| Crystal | Symmetry | System | Theory | Remark | Result | observed |
|---|---|---|---|---|---|---|
| MnZnS2 | Cm | neutral Zn_Mn, vs. pure elements, 32 atoms/cell | AM05 | doubtful: it includes the strain energy of another functional's geometry | E_form -0.51 eV | - |
| InAlO3 | P63/mmc | - | PBE+D3(BJ) | - | theoretical widest band gap in the vicinity of the Fermi level 2.420 eV; theoretical HOMO-LUMO gap 2.420 eV | - |
| NiCu2 | Fm-3m | Mn_Ni, substitution level 1/8 | r²SCAN | - | a 5.449 angstrom; avg. dopant–NN distance (8 neighbors) 2.466 angstrom; relative change in volume per atom 2.162 % | - |
| half-Heusler ScAuSn | F-43m | Y_Sc, 12.5% Y substitution | GGA-PBE | - | theoretical HOMO-LUMO gap 0.130 eV | - |
| B20 MnGe (001) surface | - | 6.9-Å-thick slab | DFT-LDA | - | mean density of states in a window of roughly ±0.2 eV centred on EF 0.703 states/eV per atom; spin polarization ratio near the Fermi energy -22.07 %; max. atomic spin moment ms 2.474 μB | - |
| YAuGe (11-20) surface | P63mc | 8.8-Å-thick slab | GGA-PBEsol | doubtful | mean density of states in a window of roughly ±0.2 eV centred on EF 0.321 states/eV per atom | - |
| MgZn2Si3N6 | P31m | - | GGA-PBE | doubtful | static relative permittivity 10.3 | - |
| Co | Im-3m | - | GGA-PBE | - | net magnetic moment μ 1.74 Bohr magnetons per atom | saturation moment per atom = 1.41 μB (bcc) |
| K2GeF6 | P-3m1 | (10-10) surface, 4.9 Å film | GGA-PBEsol | - | CBM depth below vacuum 1.22 eV | - |
| Ga6SeS5 | - | isolated sheet | GGA-PBE | - | mean distance to the closest neighbouring atom 2.383 angstrom; thickness excluding van der Waals radii 4.807 angstrom; a 6.358 angstrom; Se–neighbour distance averaged over the 3 closest atoms 2.482 angstrom; S–neighbour distance averaged over the 3 closest atoms 2.375 angstrom | - |
| PdNb2S3Se3 | Cm | isolated sheet, 2L | r²SCAN+D3(BJ) | - | mean density of states in a window of roughly ±0.2 eV centred on EF 0.153 states/eV per atom | - |
| NiCuAl | Imm2 | (100) surface, 6.9 Å film | GGA-PBE | - | mean density of states in a window of roughly ±0.2 eV centred on EF 0.576 states/eV per atom | - |
| Ga2AlP2As | P3m1 | Si_P (next to 3 Al and 1 Ga), substitution level 1/8 | HSE | doubtful | net magnetic moment of the simulation cell (spin only) 0.000 μB; max. atomic spin moment ms 0.000 μB | - |
| Al4As3P | Pm | - | PET-MAD-S 1.6 (machine-learned potential) | - | volume 22.3 Å3/atom | - |
| In2AlAs3 | Cm | neutral In_Al, vs. pure elements, 30 atoms/cell | GGA-PBE | - | E_form 0.53 eV | - |
| Sn2GeSe6 | R-3 | isolated sheet, 1-layer | DFT-LDA | - | ionization energy 6.03 eV | - |